Calculated properties

TaPt (Pmma, no. 51) by DFT (r2SCAN) → electron-phonon coupling constant λ 0.522, electrons' mean free path at 300 K 5.134 nm
V6PtAl (Pm-3, no. 200) by DFT (r2SCAN) → density of states within about 0.2 eV of the Fermi level 1.143 states/eV per atom
CsTl2InCl6 (R3, no. 146) by DFT (LDA) → volume 32 Å³/atom
RbAuSe (Cmcm, no. 63) by DFT-PBEsol (remark: doubtful: it relaxed to a cell whose proportions differ from the given one's by over 8%) → formation energy -0.7 eV/atom